Q: What does DFT (PBE) give for Ni4La2Ge3P [P4mm]?
A: The enthalpy of formation is -0.78 eV atom⁻¹.

Task: estimate the DFT (PBE) result for NiCoGe4 [R-3m] (remark: doubtful: it includes the strain energy of another functional's geometry).
Answer: enthalpy of formation -0.16 eV atom⁻¹